First-principles data

monoclinic C$_6$H$_4$BClF$_3$PO$_2$ (C2/c, No. 15) by N12-SX => calculated energy band gap 4.17 eV
Zr2CoSi2 (C2/m), +1.5% uniaxial strain along [001] by r2SCAN meta-GGA => a-axis length 9.931 Å, unit-cell parameter b 3.854 Å, cell parameter along the c axis 9.581 Å, density 6.171 g/cm³, mean nearest-neighbour distance 2.470 Å, shortest Co–neighbor distance in the first coordination shell 2.251 Å